Task: estimate the GGA-PBEsol result for LuCo4B (P6/mmm, #191) (spin-unpolarized).
Answer: mean density of states in a window of roughly ±0.4 eV centred on EF 1.411 states/eV per atom and E − E(FM start) 33.33 meV per Co atom

Task: estimate the GGA-PBEsol result for a sheet of silicon phosphide (with the lattice vectors of GeP).
Answer: calculated energy gap 1.54 eV

Task: estimate the WC result for TiMoN (P3m1).
Answer: mean density of states in a window of roughly ±0.2 eV centred on EF 0.396 states/eV per atom and ⟨vF⟩ 4.999 10⁵ m/s

Q: What does r²SCAN give for LiIrAl2 (Fm-3m)?
A: The softest optical mode frequency at q = 0 (negative if unstable) is 208.5 cm-1.

Q: What does PBE+D3 give for T′-phase lanthanum cuprate (remark: doubtful)?
A: The mean density of states in a window of roughly ±0.2 eV centred on EF is 0.134 states/eV per atom.

Q: What does PET-OMAD-S (machine-learned potential) give for rocksalt lead telluride (Fm-3m, #225)?
A: The G_Hill is 19.82 GPa, the Hill-averaged Young's modulus is 50.94 GPa, the C11 is 114.9 GPa, the C12 is 1.93 GPa, the C44 is 8.03 GPa and the Voigt-Reuss-Hill Poisson ratio ν_VRH is 0.285.
As measured, PbTe (Fm-3m) has a shear modulus of 22.6 GPa, a Young's modulus of 54.1 GPa (300 K, ultrasonic pulse-echo), a C11 of 107.2 GPa (altaite, 298 K), a C12 of 7.64 GPa (altaite, 298 K), a C44 of 13 GPa (altaite, 298 K) and a Poisson's ratio of 0.26.

Q: What does SCAN give for Sr2ZrSnO6 (Pmm2, #25)?
A: The calculated minimum direct energy gap is 3.662 eV.

Q: What does GGA-PBEsol give for ZrCuPb2 (P4/nmm, #129)?
A: The mean density of states in a window of roughly ±0.2 eV centred on EF is 0.519 states/eV per atom, the G_Hill is 31.42 GPa, the Hill-averaged Young's modulus is 84.40 GPa, the C11 is 135.3 GPa, the C12 is 70.91 GPa and the C13 is 65.57 GPa.

Task: estimate the PBE+D3(BJ) result for ordered SnS1.5Se0.5 (Cm, #8).
Answer: unit cell dimension a 13.38 angstrom, b lattice parameter 3.716 angstrom, length of lattice vector c 6.422 angstrom, density 4.888 g/cm^3, average nearest-neighbour interatomic distance 2.606 angstrom and conventional unit-cell parameter β 118.6 deg

Q: What does RPBE give for Y2TaNbO8 (P2) (remark: doubtful: it includes the strain energy of another functional's geometry)?
A: The formation energy is -3.24 eV per atom.

Q: What does AM05 give for L12 Ag3Au?
A: The C44 is 59.08 GPa, the Voigt-Reuss-Hill Poisson ratio ν_VRH is 0.363, the polycrystalline P-wave velocity is 3.650 km/s, the polycrystalline shear wave velocity is 1.690 km/s and the ΘD (elastic) is 220.7 K.

Task: estimate the r²SCAN result for NiAs-type SnCu (P63/mmc, #194).
Answer: mean density of states in a window of roughly ±0.2 eV centred on EF 0.298 states/eV per atom and ⟨vF⟩ 11.73 10⁵ m/s

Q: What does LDA give for Nb3MoS8 (P-6m2, #187)?
A: The max. atomic spin moment ms is 0.000 μB.

Task: estimate the GGA-PBE result for ordered Sc0.6Al0.4N (R-3m, #166) (uniaxial [11-20] strain of -0.75%).
Answer: unit cell dimension a 3.086 angstrom, length of lattice vector c 37.53 angstrom, density 4.188 g/cm^3, average nearest-neighbour interatomic distance 2.146 angstrom, shortest center-to-vertex distance in the N coordination polyhedron 2.099 angstrom and largest N–ligand distance in the first coordination shell 2.227 angstrom

Task: estimate the GGA-PBE result for TaVN2 (P-6m2, #187) (+2.4% biaxial (10-10) strain at constant perpendicular cell length).
Answer: average nearest-neighbour interatomic distance 2.158 angstrom, shortest center-to-vertex distance in the Ta coordination polyhedron 2.230 angstrom and largest Ta–ligand distance in the first coordination shell 2.250 angstrom

Q: What does GGA-PBEsol give for ordered Al1.5Ga0.5O3 (R-3, #148) (ordered R-3 structure with 50% unlike-atom pairs)?
A: The volume per atom is 8.9 A^3/atom.